Computed values

Calculations on cadmium substituting for silicon in β-CSi (BTE-RTA, T = 300 K, q = -2, n_def = 1e20 cm⁻³, carrier-phonon scattering not included) with r2SCAN + T-matrix and Boltzmann transport (remark: this method missed its lab check on dopants that give free carriers; the defect's scattering is probably a little low; may not be converged in the phonon mesh) yield a phonon frequency (below which 50% of the heat is carried) of 2.6 THz and a phonon mean free path (below which 50% of the heat is carried) of 690 nm.